Computed values

crystal  space group  system  theory  remark  result
chalcopyrite copper indium diselenide  I-42d  (110) slab, 8.3 Å slab  PBE+D3  doubtful: it includes the strain energy of another functional's geometry  surface formation energy 0.55 J m-2
GeSi5  P3m1  (11-20) slab, 7.8 Å layer with hydrogen surface passivation  AM05  -  E_vac − E_VBM 4.62 eV
Rb2PdC2  P-3m1  (11-20) surface, 8.0 Å film  r²SCAN  -  mean nearest-neighbour distance 2.091 Å; height difference between the highest and lowest nuclei in the film 5.343 Å; shortest interatomic distance d_min 1.265 Å
K2PtH4  I4/mmm  -  PBE0@PBE  -  calculated energy gap 4.64 eV
scandium aluminate perovskite  -  (001) slab, 9.9 Å slab  GGA-PBE  -  mean nearest-neighbour distance 1.930 Å; height difference between the highest and lowest nuclei in the film 9.105 Å; shortest interatomic distance d_min 1.847 Å
HfSSe  P3m1  2D form, layer count 1  PBE+D3(BJ)  -  cleaving energy 0.41 J m-2
TaW2Si6  C2/m  -  r²SCAN  -  lattice parameter a 8.544 Å; b lattice parameter 3.223 Å; cell parameter along the c axis 9.710 Å; density ρ 9.619 g/cm3; mean nearest-neighbour distance 2.623 Å; cell angle beta (conventional cell) 112.2 deg
ordered Cd0.5Zn0.5Te  P3m1  (11-20) slab, 11.0 Å slab  GGA-PBEsol  -  conduction band minimum below the vacuum level 3.66 eV
In  I-43m  Mg substituting for In (site 1 of 4), 1 in 29  GGA-PBE  -  lattice parameter a 11.71 Å; average distance from the impurity site to the 16 nearest atoms 3.625 Å; atomic volume change ΔΩ/Ω0 -0.744 %
NaScO2  R-3m  substitutional hafnium impurity at the scandium site, biaxial ε∥ = +4.5% on (0001), 7.69% Hf  GGA-PBE  -  calculated largest gap near EF 4.118 eV; calculated energy separation between the highest filled and lowest empty states 0.000 eV
cobalt monoboride  Pnma  (010) slab, 9.1 Å slab  GGA-PBEsol  -  surface formation energy 3.48 J m-2
VCo3N  P4/mmm  -  GGA-PBEsol  -  atomic volume 10.1 A^3/atom
TiSnS4  Imma  (110) slab, 7.5 Å slab  DFT-LDA  -  calculated smallest valence-to-conduction band gap at the same k-point 0.538 eV
Ba2SrZr2SnO9  Cmmm  -  B3LYP  -  calculated energy gap 5.63 eV
Zr3N2  R-3c  -  GGA-PBEsol  -  N(E) within ~0.4 eV of EF 0.456 states/eV per atom
CsAg3S2  C2/m  (100) slab, 7.3 Å slab  GGA-PBEsol  -  mean nearest-neighbour distance 2.583 Å; height difference between the highest and lowest nuclei in the film 6.725 Å; shortest interatomic distance d_min 2.356 Å
Ga2TeSe  R3m  sheet, 1 layer  PBE+D3  doubtful  conduction band minimum below the vacuum level 4.17 eV
K2BiSbO6  R3  -  PBEsol+D3  -  transverse acoustic velocity vT in polycrystalline form 2.324 km s⁻¹; Debye temperature derived from elastic moduli 304.4 K
Zr2CSn MAX phase  -  (11-20) slab, 8.4 Å slab  r²SCAN  -  calculated energy gap 0.00 eV
VSe2  P-3m1  sheet, 3 layers  r²SCAN+D3(BJ)  -  N(E) within ~0.2 eV of EF 0.776 states/eV per atom
NiCu6  -  (001)-oriented film, thickness ≈ 8 Å, indexed as {311} in the underlying cubic cell  GGA-PBEsol  -  lattice parameter a 2.510 Å; b lattice parameter 8.320 Å; mean nearest-neighbour distance 2.469 Å; thickness t measured between outermost atomic centres 6.286 Å
MnPdNiAl  P4mm  (110) slab, 8.3 Å slab  GGA-PBE  -  workfunction 4.59 eV
WTiO4  Cmmm  -  DFT-LDA  -  N(E) within ~0.2 eV of EF 0.586 states/eV per atom
Bi3Te2Se  P3m1  substitutional bromine impurity at the selenium site (site 1 of 2), substitution level 1/6  PBE+D3(BJ)  -  calculated largest gap near EF 0.252 eV; calculated energy separation between the highest filled and lowest empty states 0.000 eV